## Mo2Ti6Zr in P-3m1
r2SCAN results
wavelength of the reflectance dip: 440 nm
reflectivity at the dip: 51 %

## Cr2Ni6Pt in C2/m
r2SCAN results
avg. Bader charge (Cr): 0.92 e
avg. Bader charge (Ni): -0.15 e
avg. Bader charge (Pt): -0.94 e

## La2Na3ScSe6 in C2/m
r2SCAN+rVV10 results
zz component of the La electric-field-gradient tensor in its principal axis system: 4.16 ×10²¹ V/m²
La quadrupolar asymmetry parameter ηQ: 0.12
magnitude of the La quadrupole coupling constant: 20.7 MHz
highest La NQR frequency: 4.43 MHz
zz component of the Sc electric-field-gradient tensor in its principal axis system: -0.43 ×10²¹ V/m²
Sc quadrupolar asymmetry parameter ηQ: 0.36

## B2CrGaO6 in R-3
HSE06 results
maximum absolute local magnetic moment on Cr (atomic-sphere integration): 2.50 μB

## As2Bi2PdPt7 in I4/mmm
r2SCAN results
shear modulus μ: 43.4 GPa
Young's modulus E: 118 GPa
Poisson's ratio ν: 0.36
mass density: 14.4 g cm⁻³
inverse volume compressibility: 142 GPa
universal anisotropy index A^U: 0.84

## SbY5Zn2 in I4/mcm
r2SCAN results
shear modulus μ: 35.3 GPa
Young's modulus E: 88.8 GPa
Poisson's ratio ν: 0.26
mass density: 5.52 g cm⁻³
inverse volume compressibility: 60.7 GPa
universal anisotropy index A^U: 0.46

## BrCl7Nb3 in Cm
r2SCAN+rVV10 results
hole effective mass along the b axis: 2.4 m_0
effective mass of holes at 2° to the bc-plane normal: 2.6 m_0
mh* (2° from c): 4.0 m_0

## KO6TaW in Ima2
r2SCAN results
V/N: 16 Å^3/atom

## CSbSc3 in Cmmm
r2SCAN results
reflectance at a wavelength of 450 nm: 39 %
reflectance at a wavelength of 550 nm: 36 %
reflectance at a wavelength of 633 nm: 40 %
reflectance at a wavelength of 650 nm: 40 %

## La6MgRu2 in C2/m
r2SCAN results
V/N: 30 Å^3/atom

## RbCmSe4 in P4/nbm
r2SCAN+rVV10 results
energy above the convex hull: 0.0 meV atom⁻¹
E_coh: 3.95 eV/atom
mass density: 6.32 g cm⁻³
net magnetic moment: 0.00 μB per formula unit
formation enthalpy with spin-orbit coupling: -1.303 eV/atom

## CrFeV4 in C2/m
r2SCAN results
plasma frequency: 4.76 eV
r.m.s. Fermi speed: 4.46 ×10⁵ m/s
ρλ: 10.2 ×10⁻¹⁶ Ω m²
ħω_p,min: 3.56 eV
plasma frequency along the direction where it is highest: 5.33 eV
ρλ along the most favorable axis: 8.24 ×10⁻¹⁶ Ω m²

## Pd4Y3Zn2 in C2/m
r2SCAN results
reflectance at a wavelength of 450 nm: 47 %
reflectance at a wavelength of 550 nm: 49 %
reflectance at a wavelength of 633 nm: 60 %
reflectance at a wavelength of 650 nm: 62 %

## K6MnS4 in P63mc
r2SCAN+rVV10 results
formation enthalpy: -1.3 eV/atom

## AlMoW2 in P42/mmc
r2SCAN results
nearest-neighbour Mo–Mo distance: 2.46 Å
nearest-neighbour W–W distance: 2.49 Å
dNN(W–Al): 2.76 Å

## CaFe2O2(AsO4)2 in C2/m
r2SCAN+U results
⟨μ_spin(Fe)⟩ including induced moments: 4 μB